First-principles data

PBEsol run on individual Fe atom on the (211) surface of W finished: energy change on swapping places with a surface atom = 0.796 eV
PBEsol run on individual Sn atom on the (110) surface of Rh finished: energy change on swapping places with a surface atom = 0.479 eV
r2SCAN+rVV10 run on individual Ge atom on the (0001) surface of Mg finished: energy change on swapping places with a surface atom = -0.419 eV
RPBE run on a single Ir adatom on Ni(100) finished: energy change on swapping places with a surface atom = -0.554 eV
r2SCAN+rVV10 run on individual Hf atom on the (111) surface of Au (remark: the adatom is metastable, as it's lower once it enters or rearranges the surface) finished: energy change on swapping places with a surface atom = -2.527 eV
r2SCAN+rVV10 run on individual Nb atom on the (211) surface of Mo (remark: the slab's magnetism may be an artefact) finished: energy change on swapping places with a surface atom = -0.062 eV